First-principles data

Compound, Symmetry, System, Functional, Remark, Result
O vacancy close to the Si(001)/Si4O5N2 interface, -, "4.3 Å into the amorphous Si4O5N2 from interface 1, at a site bonded to 2 Si", hybrid DFT (HSE06), one site in one model; one charge is only metastable; this method missed its lab check, "total mass-weighted displacement, +2/+1 3.5 amu^½ Å"
monoclinic ZrO2, -, "Zr-site Hg, net spin 1 μB at charge +1 and 0 μB at charge 0, in a metastable form at charge +1", HISS, -, offset ΔQ of the potential energy curve minima for charge states +1 and 0 2.56 amu^½ Å; largest single-atom relaxation between charge states +1 and 0 0.17 angstrom
monoclinic HfO2, P21/c, "interstitial Au, net spin 0 μB at charge +3 and 1 μB at charge +2", HISS, one charge is never the lowest (negative U), offset ΔQ of the potential energy curve minima for charge states +3 and +2 2.15 amu^½ Å; largest single-atom relaxation between charge states +3 and +2 0.14 angstrom
interstitial hydrogen near the interface between amorphous Al2O3 and bixbyite In2O3(001), -, "4.9 Å into the amorphous Al2O3 from interface 2, bonded to 1 O at charge +1, bonded to 2 Al at charge -1", hybrid DFT (HSE06), one site in one model; one charge is only metastable; this method missed its lab check; includes rebonding, "total mass-weighted displacement, +1/-1 11.7 amu^½ Å"
GaN, -, "Ca-vacancy pair (Ca_Ga–V_N), net spin 0 μB at charge +2 and 1 μB at charge +1", DFT (r2SCAN), -, offset ΔQ of the potential energy curve minima for charge states +2 and +1 3.88 amu^½ Å; largest single-atom relaxation between charge states +2 and +1 0.26 angstrom
β-Ga2O3, -, "O-site C, on the O site with 4 Ga neighbours at a mean 2.01 Å, net spin 1 μB at charge -1 and 0 μB at charge -2, in a metastable form at charge -1", DD-r2SCAN, -, offset ΔQ of the potential energy curve minima for charge states -1 and -2 2.26 amu^½ Å; largest single-atom relaxation between charge states -1 and -2 0.13 angstrom
alpha-quartz SiO2, -, "O-site Te, net spin 1 μB at charge +1 and 0 μB at charge 0", DD-r2SCAN, -, offset ΔQ of the potential energy curve minima for charge states +1 and 0 2.10 amu^½ Å; largest single-atom relaxation between charge states +1 and 0 0.14 angstrom
AlN, -, "Al-site Ni, net spin 3 μB at charge 0 and 2 μB at charge -1", DD-r2SCAN, -, offset ΔQ of the potential energy curve minima for charge states 0 and -1 0.89 amu^½ Å; largest single-atom relaxation between charge states 0 and -1 0.12 angstrom
interstitial H atom near the interface of Al2O3 with GaN(0001), -, "5.1 Å into the amorphous Al2O3 from interface 1, the Ga face, (0001), of GaN against Al2O3, bonded to 1 O at charge +1, bonded to 1 Al at charge -1", hybrid DFT (HSE06), one site in one model; includes a wider rearrangement of the stack; this method missed its lab check; includes rebonding, "total mass-weighted displacement, +1/-1 10.4 amu^½ Å"
Si, -, "As at an interstitial site, net spin 0 μB at charge +1 and 1 μB at charge 0", DFT (r2SCAN), -, offset ΔQ of the potential energy curve minima for charge states +1 and 0 6.91 amu^½ Å; largest single-atom relaxation between charge states +1 and 0 0.66 angstrom
corundum (Al2O3), -, "O-site P, net spin 0 μB at charge +3 and 1 μB at charge +2, in a metastable form at charge +3", DD-r2SCAN, it has rearranged away from the named sites; one charge is never the lowest (negative U), offset ΔQ of the potential energy curve minima for charge states +3 and +2 3.58 amu^½ Å; largest single-atom relaxation between charge states +3 and +2 0.47 angstrom
4H-SiC, -, "N-H pair (N_C–H_i), on the quasi-cubic site of C, net spin 1 μB at charge +1 and 0 μB at charge 0", hybrid DFT (HSE06), one charge is never the lowest (negative U), offset ΔQ of the potential energy curve minima for charge states +1 and 0 1.17 amu^½ Å; largest single-atom relaxation between charge states +1 and 0 0.26 angstrom
interstitial O near the interface of amorphous HfO2 on amorphous InGaZn4O7, -, "1.2 Å into the amorphous HfO2 from interface 1, bonded to 2 O at charge +2, bonded to 2 Hf + 1 Zn at charge -2", hybrid DFT (HSE06), one site in one model; the glass itself may hold the carrier; includes a wider rearrangement of the stack; the defect moves or rebonds away from this site; this method missed its lab check; includes rebonding, "total mass-weighted displacement, 0/-2 9.3 amu^½ Å"
monoclinic HfZrO4, Pc, "Hf-site Pt, net spin 0 μB at charge 0 and 1 μB at charge -1", hybrid DFT (HSE06), -, offset ΔQ of the potential energy curve minima for charge states 0 and -1 4.11 amu^½ Å; largest single-atom relaxation between charge states 0 and -1 0.49 angstrom
"N dangling bond bonded to three Ga, close to the interface of Si3N4 on polar GaN faces", -, "1.0 Å into the GaN from interface 2, the N face, (000-1), of GaN against Si3N4", hybrid DFT (HSE06), one site in one model; a metastable level; the defect moves or rebonds away from this site; a nearby site is lower; a lower state of another sort isn't counted; this method failed its lab check on Si and SiC; includes rebonding, "total mass-weighted displacement, +1/0 6.6 amu^½ Å"
HfSiO4, I41/amd, "vacancy of Si, net spin 1 μB at charge -3 and 0 μB at charge -4, in a metastable form at charge -3", HISS, one charge is never the lowest (negative U); an unsure charge correction, offset ΔQ of the potential energy curve minima for charge states -3 and -4 3.42 amu^½ Å; largest single-atom relaxation between charge states -3 and -4 0.18 angstrom